Simulation summary

formula  space group  method  RI (long-wavelength limit)  ε_inf  n(589 nm)  constringence  lowest photon energy with direct absorption coefficient α_dir ≥ 1 μm⁻¹ [eV]  computed absorption threshold measured from the band-gap energy [eV]
potassium protactinium uranium oxide (K4PaU3O12)  No. 229  r2SCAN+U shifted to the HSE06 gap  1.98  3.92  2.03  30  5.12  1.26